Calculated properties

A complex of tantalum replacing hafnium and the hydrogen interstitial in monoclinic hafnia (q = -1, S = 1/2, approximately C1 symmetry) was studied in HSE, where its combined contribution of all hydrogen atoms to the net spin magnetisation equals 0.00 electrons, its combined contribution of all hafnium atoms to the net spin magnetisation equals 0.06 electrons, its combined contribution of all oxygen atoms to the net spin magnetisation equals 0.23 electrons and its combined contribution of all tantalum atoms to the net spin magnetisation equals 0.71 electrons.

Within harmonic transition-state theory on r²SCAN+rVV10//rev-vdW-DF2, surface IrCl(CO)3 splitting into IrCl(CO)2 and CO, all adsorbed, on Al/Ir-terminated IrAl(110) precovered with 2.0 CH3CH(CH2)CH3 per nm² (1.02 nm² of surface per periodic cell) (remark: the same calculation in rev-vdW-DF2 missed its lab check on clean surfaces' barriers; a bond is so stretched that an adsorbate may be little more than its pieces; an adsorbed state may be short-lived; it may split as it lands; may be too fast, as any rise to the separated fragments isn't counted; further bonds break past the saddle) is found to have a log10 of the forward rate constant in s⁻¹ at 200 °C of 7.5, a log10 of the forward rate constant in s⁻¹ at 300 °C of 8.5 and a log10 of the forward rate constant in s⁻¹ at 400 °C of 9.2.

An N atom (bonded to 3 Si at 1.66 to 1.85 Å; 1.7 Å from the defect's centre; 3.6 Å into the amorphous Si3N4 from the interface at the N face (000-1) of GaN) at a Si dangling bond (backed by three N) (charge +1; 4.9 Å into the amorphous Si3N4 from the interface at the N face (000-1) of GaN) in a stack of GaN/Si3N4 heterostructure formed on the polar surfaces of GaN was studied in r²SCAN ΔSCF on HSE06 geometries (remark: atoms' shifts narrowly missed their lab check; one small model of the interface; includes this model's interface dipole), where its N 1s core-level shift relative to the mean binding energy inside defect-free GaN equals 1.18 eV.

Within GGA-PBEsol, the band of the bend of OH bonded to Ga and In (the 2nd highest in wavenumber of 4 such; one mode per cell) at the reacting site after the step O-H* + O-WF5* → (O)2WF4* + HF (earlier: WF6 binds at O-H and loses F as HF) on amorphous InGaZnO4 surface model (OH coverage = 6.9 nm⁻²) (cell covering 1.2 square nanometres) (remark: not checked against measurements; one small patch, and a learned potential made the glass; the product may have lower forms; rough, from few k-points) is found to have an I_IR per cell (in-plane, x + y) of 100 km/mol.

Within LAK on r²SCAN geometries, a Zn atom (bonded to 4 O; 3.98 Å from the defect) at an O vacancy (charge 0; the missing O was bonded to 4 Zn; nearest metals Zn at 1.3 Å, Zn at 1.7 Å, Zn at 1.8 Å, Zn at 2.9 Å and Zn at 3.5 Å) in amorphous ternary oxide containing gallium and zinc in a mole ratio of 1 to 5 (remark: such values missed their lab check; a learned potential made the glass) is found to have a ⁶⁷Zn NMR quadrupolar coupling parameter C_Q of 31.5 MHz.

Within r²SCAN, osmium replacing indium in zinc-blende indium phosphide (charge state +1) is found to have a 4-atom average of the P net atomic charge (Bader) at 2.3 Å from the defect center of -0.55 e and a 11-atom average of the In net atomic charge (Bader) at 4.1 Å from the defect center of 0.81 e.

a bilayer of BiTeI (Te-Bi-I from the bottom) in AbC AcB stacking (registry given bottom first, anions in caps) was studied in HSE06 on r²SCAN+rVV10 geometries (remark: not checked against measurements), where its calculated VBM–CBM gap equals 1.67 eV.

a single As adatom on bare GaAs(110) was studied in transition-state theory on HSE06//r²SCAN+rVV10 with r²SCAN+rVV10's prefactor (remark: the same calculation in r2SCAN+rVV10 missed its lab check on barriers; a lower route may have been missed), where its rate constant k_hop(25 °C) per path, second easiest direction equals 1.5e-07 s⁻¹, its rate constant k_hop(100 °C) per path, second easiest direction equals 0.0012 s⁻¹, its rate constant k_hop(250 °C) per path, second easiest direction equals 36 s⁻¹ and its rate constant k_hop(400 °C) per path, second easiest direction equals 11000 s⁻¹.

gaseous WF3(NH2) (name: amidotrifluorotungsten) was studied in binary-encounter-Bethe (BEB) theory on G0W0 levels//ωB97X-D3(BJ) (remark: not checked against measurements), where its ⟨σ_ion v⟩ for Maxwellian electrons at kT_e = 2 eV equals 3e-16 m³/s, its ⟨σ_ion v⟩ for Maxwellian electrons at kT_e = 3 eV equals 2.1e-15 m³/s, its ⟨σ_ion v⟩ for Maxwellian electrons at kT_e = 5 eV equals 1.2e-14 m³/s and its ⟨σ_ion v⟩ for Maxwellian electrons at kT_e = 10 eV equals 6.6e-14 m³/s.

The band of the Ir-C stretch of CH2 bonded to C and Ir (mixed with the skeletal bend at CH2 bonded to two C; one mode per cell) at the reacting site after the step Ru(EtCp)2 → C14H17Ru* + H* (Ru(EtCp)2 dissociates at a C-H bond of an ethyl's CH3) on bare Ir(111) (1.0 nm² cell) was studied in rev-vdW-DF2 (remark: not checked against measurements; the product may have lower forms), where its IR intensity per cell with the field normal to the surface equals 0.0 km/mol.

The band of the bend of CH bonded to two C and Rh (the 2nd highest in wavenumber of 6 such; one mode per cell) at the reacting site before the step C5H5* + H* → CpH (earlier: CpH dissociates at a bond to H) on Rh(111) (clean) (cell covering 1.0 square nanometres) was studied in rev-vdW-DF2 (remark: not checked against measurements), where its IR intensity per cell with the field normal to the surface equals 0.0 km/mol.

interstitial N near the interface of SiO2 on Si3N4 (1.1 Å into the amorphous SiO2 from interface 2, bonded to 1 N + 1 Si at charge +1, bonded to 3 Si at charge -3, Fermi level at the VBM of amorphous Si3N4, against N2 molecules) was studied in r²SCAN (remark: one site in one model; its depth differs with its charge; not checked against measurements), where its formation energy, charge state +1 equals 3.24 eV.

The band of the antisymmetric Ge-H stretch of GeH3 bonded to Si (4 modes per cell) at the reacting site after the step Ge2H6(g) → GeH3* + GeH3* (at an adatom and the nearest rest atom (bare Si and bare Si)) on clean Si(111)-(2×2) adatom surface (cell covering 1.5 square nanometres) was studied in GGA-PBEsol (remark: not checked against measurements; the product may have lower forms), where its IR intensity per cell with the field normal to the surface equals 0.3 km/mol.

A surface Al atom (bonded to 3 N, and to P of the adsorbate; 1.7 Å below the adsorbate-free surface's top heavy atom) beside intact adsorbed PH3 on AlN(0001), with three F for every four top Al atoms (coverage 1.00 per nm²) was studied in r²SCAN+rVV10 (remark: the slab has an unscreened polarization field; a bond of the surface opens), where its smallest bond length d(Al–N) equals 1.89 Å, its largest bond length d(Al–N) equals 1.91 Å and its d(Al–P_ads) equals 2.45 Å.

An H atom (neighbours Ga at 1.64 Å (which has 3 O), Ga at 1.80 Å (3 O); nearest O at 2.62 and 2.70 Å) at an O vacancy holding one H (charge 0; as H on metal; the missing O was bonded to 2 Ga and 1 Zn; nearest metals Ga at 1.7 Å, Ga at 1.9 Å, Zn at 2.3 Å, Zn at 3.0 Å and Zn at 3.3 Å) in amorphous ternary oxide containing gallium and zinc in a mole ratio of 1 to 1 was studied in r²SCAN (remark: not checked against measurements; a learned potential made the glass; it may ionize in a larger cell; this form is never the stable one in HSE06), where its Fermi contact term of the ¹H hyperfine interaction equals 60.9 MHz, its ¹H A-tensor principal value (smallest by absolute value) equals 49.9 MHz, its ¹H hyperfine coupling tensor principal component (intermediate in magnitude) equals 50.7 MHz and its largest-magnitude eigenvalue of the ¹H hyperfine matrix equals 82.1 MHz.

amorphous Zn2SiO4 with one added Rh atom (mean over the most stable site of each cell) was studied in HSE06 on r²SCAN geometries (remark: not checked against measurements; a learned potential made the glass), where its transition level (+1/+3) above E_v equals 1.99 eV, its donor level (0/+1) above E_v equals 3.37 eV and its acceptor level (−1/0) above E_v equals 3.54 eV.

Within rev-vdW-DF2, Al(CH3)2 on CO-covered, Al-terminated RuAl(100) (CO coverage 11.2 nm⁻²) (1.07 nm² of surface per periodic cell) (remark: the layer rearranges into a higher form than its reference, and a lower one may exist; an adsorbed state may be short-lived) is found to have a nearest-neighbor distance from adsorbate Al to surface Al of 3.16 Å, a length of the longest Al-C bond within the adsorbed species of 1.97 Å and a length of the longest C-H bond within the adsorbed species of 1.10 Å.

Within r²SCAN, heavily mercury-doped InAs (F-43m, 1.1×10²¹ dopant atoms/cm³ on 6.25% of the indium sites) (ordered array of charge-neutral dopants, undoped lattice constants from r2SCAN+rVV10) (remark: the same calculation in HSE06 missed its lab check) is found to have a SOC correction to m*_opt for the undoped host with rigid bands filled to the same hole density of 20 %.

a substrate-free Hf0.5Zr0.5O2 film 6 cation layers thick, cut parallel to the (001) plane of the tetragonal P42/nmc crystal (indices in the a, b, c = 3.6, 3.6, 5.2 Å setting, Hf/Zr alternating plane by plane, after adsorption of 1 HF per side per 26 Å² cell) was studied in r²SCAN+rVV10 (remark: not checked against measurements; the film left that phase as it relaxed, and what it became depends on the search), where its surface excess energy per unit area relative to the parent crystal and gaseous HF at 0 K, averaged over both sides equals 0.042 J m-2.

A Ga atom (bonded to 4 O; 2.84 Å from the defect) at interstitial H (charge +1; as a hydroxyl; nearest metals Ga at 2.3 Å, Zn at 2.3 Å, Ga at 2.6 Å, Ga at 2.7 Å and Ga at 2.8 Å) in amorphous Ga-Zn oxide (Ga:Zn = 5:1) was studied in LAK on r²SCAN geometries (remark: such values missed their lab check; a learned potential made the glass; includes a lasting rearrangement of the glass), where its NQCC C_Q for Ga-71 equals 21.8 MHz.

Within LC-ωPBE-D3(BJ)/SMD//B3LYP-D4, Ge–H bond cleavage in the germanium cluster model Ge(GeH3)3-H by NH2O⁻ in aqueous solution (extra explicit H2O: 3, etchant: 1 mol/L, pathway: direct, no adduct) (remark: this method missed its lab check; ωB97M-V's barriers for Ge and SiGe are far above those from measured etch rates) is found to have an effective activation Gibbs energy at 25 °C (maximum rise above the lowest preceding minimum, reactants included) of 126.4 kJ mol⁻¹ and a log10 of the Eyring rate constant per bond (s⁻¹) at 25 °C and 1 M etchant of -9.3.

Within binary-encounter-Bethe (BEB) theory on Hartree-Fock orbitals with an ωB97M-V threshold, gaseous Ru(vtms)(CO)4 (name: tetracarbonyl(vinyltrimethylsilane)ruthenium) (remark: not checked against measurements) is found to have an electron-impact TICS at 8 eV of 0.00576 Å², an electron-impact TICS at 10 eV of 0.429 Å², an electron-impact TICS at 12 eV of 1.19 Å², an electron-impact TICS at 15 eV of 3.44 Å², an electron-impact TICS at 20 eV of 9.11 Å² and an electron-impact TICS at 30 eV of 19.1 Å².

Within harmonic transition-state theory on rev-vdW-DF2, the elementary step *CH3CCH → *CH2CCH + *H on tetragonal-phase MoSi2(110) with mixed Mo/Si termination (remark: this method missed its lab check on barriers) is found to have a log10 of the forward rate constant in s⁻¹ at 200 °C of 4.5, a log10 of the forward rate constant in s⁻¹ at 300 °C of 6.0, a log10 of the forward rate constant in s⁻¹ at 400 °C of 7.0, a log10 of the reverse rate constant in s⁻¹ at 300 °C, per site at unit coverages of 9.5 and a base-10 logarithm of the reactive sticking coefficient at 300 °C of 0.0.

Within r²SCAN, O on N's site next to Sc on Ga's site in wurtzite GaN in P63mc (charge +1) is found to have a 3-atom average of the Ga net atomic charge (Bader) at 2.5 Å from the defect center of 1.64 e, a 3-atom average of the N net atomic charge (Bader) at 2.6 Å from the defect center of -1.66 e, a Bader charge on a single N atom at 3.0 Å from the defect centre of -1.62 e, a 4-atom average of the N net atomic charge (Bader) at 3.3 Å from the defect center of -1.61 e, a 2-atom average of the N net atomic charge (Bader) at 3.7 Å from the defect center of -1.61 e and a 2-atom average of the N net atomic charge (Bader) at 4.0 Å from the defect center of -1.61 e.

The band of the Si-O stretch of OH bonded to Si (mixed with the motion of the slab's own bonds; bend of OH bonded to Si; the higher in wavenumber of 2 such; 6 modes per cell) at the reacting site after the step O-H* + MoOCl4 → O-MoOCl3* + HCl on α-cristobalite SiO2(101) with 4.9 single silanols per nm² (1.6 nm² cell) was studied in rev-vdW-DF2 (remark: the product may have lower forms), where its mean bond length ⟨r⟩ of the stretching bonds equals 1.635 Å.

Within rev-vdW-DF2, the reaction MoHCp(CO)3* + O* → MoH(cyclo[CCHCHCHCH])(CO)3* + OH* on Mo(110) precovered with 11.4 O per nm² (1.75 nm² of surface per periodic cell) (remark: this method missed its lab check on clean surfaces' barriers; a bond is so stretched that an adsorbate may be little more than its pieces; it may split as it lands; the layer rearranges into a lower form than its reference; the layer has a lower arrangement that the search missed; the barrier may be far too high, as the path may not begin at the reactant's lowest pose; the layer rearranges into a higher form than its reference, and a lower one may exist) is found to have an activation energy E_a (reference: reactants adsorbed separately) of 2.44 eV.

Indium replacing zirconium in zirconium nitride (ZrN) in Fm-3m (Δμ_i ≤ 0 and vacancy E_f ≥ 0 as the only bounds on the rich limits, no limits from other compounds) was studied in PBEsol on r²SCAN geometries (remark: not checked against measurements), where its heat of solution of bulk indium at the Zr-rich limit equals 4.87 eV and its heat of solution of bulk indium at the N-rich limit equals 1.90 eV.

Within r²SCAN, dissolved Re in RuTi in Pm-3m (Δμ_i ≤ 0 and vacancy E_f ≥ 0 as the only bounds on the rich limits, no limits from other compounds) (remark: this method missed its lab check) is found to have a Q (V_Ru mechanism, equilibrium, Ru-rich, from the most stable site) of 7.71 eV and an activation energy for Ru-vacancy-mediated diffusion at equilibrium under Ti-rich conditions, referenced to the most stable site of 6.01 eV.

Within r²SCAN, a complex of nitrogen replacing oxygen and nitrogen replacing oxygen in quartz-type germania (charge +1, C1 symmetry, atom: one of the defect's two N, with 1 N and 2 Ge as neighbours) is found to have an ω_E (stiffest axis, all other atoms clamped) of 872 1/cm, a ν̃_E (intermediate-stiffness axis, all other atoms fixed) of 693 1/cm and a ν̃_E (softest axis, all other atoms fixed) of 302 1/cm.

the reaction Ru(Cp)* → Ru(cyclo[CCHCHCHCH])* + H* on Ru(0001) precovered with 3.9 O per nm² (1.02 nm² of surface per periodic cell) was studied in harmonic transition-state theory on optB88-vdW//rev-vdW-DF2 (remark: the same calculation in rev-vdW-DF2 missed its lab check on clean surfaces' barriers; an adsorbate's ring lies on the surface, and has nearly left its metal), where its log10 of the reverse rate constant in s⁻¹ at 300 °C, per site at unit coverages equals 10.0.

Within LAK on r²SCAN geometries, an In atom (bonded to 6 O; 4.00 Å from the defect) at an O vacancy holding two H (charge +2; as one H on metal and a hydroxyl; the missing O was bonded to 2 Ga and 1 Zn; nearest metals Ga at 1.8 Å, Ga at 1.9 Å, Zn at 2.6 Å, Ga at 2.9 Å and Ga at 3.7 Å) in amorphous mixed oxide of indium, gallium and zinc in the atomic proportions 1:4:1 (remark: such values missed their lab check, which had only other elements; a learned potential made the glass) is found to have a ¹¹⁵In C_Q of -248 MHz.

the dissociation of adsorbed PF into adsorbed F and P on Al-terminated NiAl(100) was studied in optB88-vdW//rev-vdW-DF2 (remark: the same calculation in rev-vdW-DF2 missed its lab check; no saddle, as the path falls straight to the products), where its barrier along the proposed path, relative to the adsorbed reactant equals 0.11 eV.